optB88-vdW predicts that C6H12N2O4Sn (space group C2/c) has a calculated minimum direct energy gap of 3.827 eV.
HSE predicts that Na5H4F (space group R-3m) (-1% biaxial strain in the (0001) plane) has a calculated minimum direct energy gap of 5.487 eV, an E_strained − E_unstrained of 0.655 meV/atom and a ⟨σ∥⟩ (tension positive) of -0.707 GPa.
SevenNet-0 (machine-learned potential) gives GeSi3C3 (space group R3m) a lowest q = 0 optical phonon frequency ν_opt (minus sign if imaginary) of 19.00 cm^-1.
r²SCAN gives Hf3Zr2MnGaSb2 (space group Amm2) (no spin) an electronic density of states near the Fermi level (within about 0.4 eV) of 0.826 states/eV per atom and a total energy relative to the ferromagnetically initialized calculation of 2110 meV per Mn atom.
WC gives Rh2Co3 (space group Fmmm) (at 5 GPa) an electronic density of states near the Fermi level (within about 0.2 eV) of 1.569 states/eV per atom, a spin polarisation near the Fermi level of -50.30 % and a maximum site-projected spin moment of 1.786 Bohr magnetons.
PET-OMAD-S (machine-learned potential) predicts that In2B2PAs3 (space group Cm) has a lowest q = 0 optical phonon frequency ν_opt (minus sign if imaginary) of 37.76 cm^-1.
DFT-LDA predicts that ScSCl (space group Pmmn) has a volume of 21.4 Å³/atom.
BEEF-vdW predicts that FeMn (space group Pm-3m) has a magnetic moment per atom of 1.61 μB/atom.
DFT-LDA predicts that Ba2CoB2O6 (space group R-3m) has a magnetic moment per atom of 0.27 μB/atom.
GGA-PBEsol predicts that MgAg2SiTe4 (space group I-42m) has a volume of 30.4 Å³/atom.
GGA-PBEsol gives Ru2CoPt4Cu (space group P4/mmm) (-1% biaxial strain in the (001) plane) a magnetic moment per atom of 0.47 μB/atom.
v2-sregTM predicts that Fe2Ru9Cu (space group P4/mmm) (-0.75% biaxial strain in the (001) plane) has a calculated Eg of 0.00 eV.
LAK predicts that NaBaCdBi (space group F-43m) (remark: doubtful) has an average electron effective mass of 0.84 m_e.
r²SCAN gives Tl2CrFCl3 (space group Immm) a volume of 24.6 Å³/atom.
PET-OMat-S (machine-learned potential) gives Ti4MoRu3 (space group P4/mmm) an elastic constant C44 of 64.68 GPa, a Poisson's ratio νH in the Hill approximation of 0.320, a longitudinal wave speed cL in a polycrystal of 6.103 km s⁻¹, a polycrystalline shear wave velocity of 3.140 km s⁻¹ and a Debye temperature (elastic) of 425.3 K.
PET-OMat-S (machine-learned potential) predicts that B2 VRu has a ΔEf of -0.22 eV per atom.
GGA-PBEsol gives Fe2Pt3Co7 (space group C2/m) a volume of 11.9 Å³/atom.
GGA-PBEsol predicts that LiScHf2O6 (space group R3) has an average electron effective mass of 1.63 m_e.
r²SCAN gives MnNi6Hg (space group P-6m2) a ΔEf of 0.06 eV per atom.
r2SCAN+D3(BJ) gives Hf2Zr2S5Se3 (space group Pm) (+3% shear strain between [100] and [010]) a calculated minimum direct energy gap of 0.850 eV.
DSH predicts that SbAlO3 (space group Cm) has a calculated Eg of 4.34 eV.
r²SCAN gives GaAl6NAs6 (space group Cm) a hole effective mass mh* harmonically averaged over directions of 0.371 m_e.
PET-OMat-S (machine-learned potential) gives BeHgZn2S3Se (space group Cm) a volume of 21.1 Å³/atom.
PET-OMat-S (machine-learned potential) gives USi2 (space group P6/mmm) (remark: doubtful: it relaxed to a cell whose proportions differ from the given one's by over 8%; without LO-TO splitting) a highest Γ-point phonon frequency of 307 cm^-1.
DFT-LDA gives cubic perovskite KNbO3 a calculated minimum direct energy gap of 2.200 eV.
GGA-PBEsol predicts that NaLaTl2I6 (space group R3) (remark: without LO-TO splitting) has a highest Γ-point phonon frequency of 133 cm^-1.
PET-OMAD-S (machine-learned potential) gives Cu2HgSnS4 (space group I-42m) (-4.5% uniaxial strain along [100]) a volume of 20.6 Å³/atom.
r²SCAN predicts that Pt3AgCu4 (space group P2/m) (remark: doubtful: it includes the strain energy of another functional's geometry) has a ΔEf of -0.10 eV per atom.
r²SCAN gives LaZnHfAs3 (space group P21/m) (+1.2% uniaxial strain along [001]) an a-axis length of 8.016 Å, a lattice parameter b of 3.966 Å, a unit-cell parameter c of 9.037 Å, a density ρ of 7.293 g/cm3, a mean nearest-neighbour (NN) spacing of 2.646 Å and a smallest first-neighbour distance of lanthanum of 3.014 Å.
r²SCAN gives Rb2InH5 (space group P4/mmm) a ΔEf of -0.14 eV per atom.
r2SCAN+rVV10+SOC predicts that C4H10F4SnS2 (space group P21/c) has an average electron effective mass of 2.52 m_e.
r²SCAN predicts that HfZrTi2Si8 (space group Pm) has an a-axis length of 7.215 Å, a lattice parameter b of 3.608 Å, a unit-cell parameter c of 7.323 Å, a density ρ of 5.301 g/cm3, a mean nearest-neighbour (NN) spacing of 2.523 Å and a lattice angle β of the conventional cell of 104.2 °.